DFT results

CuAu-I-type Ga2AsSb, ordered Pm structure with 67% unlike-atom pairs
functional: PET-MAD-S 1.6 (machine-learned potential)
total energy with respect to the R3m-ordered phase: -3.992 meV/atom

cubic K2AgSbCl6, under 4 GPa
functional: PET-OMat-S (machine-learned potential)
remark: without LO-TO splitting
maximum zone-center phonon frequency (no LO-TO splitting): 322 1/cm